{"formula": "amorphous InGaZnO4", "case": "O atom (bonded to 1 In, 1 Ga and 2 Zn; 2.90 Å from the defect) (the higher in coupling of 2 such) at interstitial H (charge -1; as H on metal; nearest metals Zn at 1.7 Å, Zn at 1.7 Å, Zn at 2.6 Å, Zn at 2.8 Å and Zn at 3.3 Å)", "xc": "DFT-r2SCAN", "remark": "such values missed their lab check; a learned potential made the glass; usually not the lowest form at this charge; includes a lasting rearrangement of the glass", "oxygen-17 quadrupolar coupling C_Q [MHz]": 1.24, "electric field gradient asymmetry parameter": 0.66}